DFT results

CuAlSTe (Cc) by vdW-DF-cx -> hole mass (harmonic mean over directions) 0.382 m_e
Mg3ZnCd6S2Te8 (P1) by DFT-PBEsol (remark: doubtful: it relaxed to a cell whose proportions differ from the given one's by over 8%) -> hole mass (harmonic mean over directions) 0.441 m_e, energy of mixing from Mg2Cd3STe4 and Zn2Cd3STe4 in the Imm2 structure 1.240 meV/atom
LiNaPb2BrCl5 (P1) by DFT (r2SCAN) -> hole mass (harmonic mean over directions) 2.180 m_e, energy of mixing from LiNaPb2Cl6 and LiNaPb2Br6 in the R3 structure 0.580 meV/atom
Al2SiO5 (Cmcm) by r²SCAN+D4 -> hole mass (harmonic mean over directions) 2.045 m_e